DFT results

Q: What does r²SCAN give for GaInPt in No. 62?
A: The Pt 5d partial density of states at the Fermi level per eV per Pt atom is 0.23, the In 5s partial density of states at the Fermi level per eV per In atom is 0.065, the In 5p partial density of states at the Fermi level per eV per In atom is 0.31, the Ga 4s partial density of states at the Fermi level per eV per Ga atom is 0.079 and the Ga 4p partial density of states at the Fermi level per eV per Ga atom is 0.37.

Task: estimate the r2SCAN+rVV10 result for Ag2NpSc2Se6 in No. 12.
Answer: average volume per atom 24.4 Å³/atom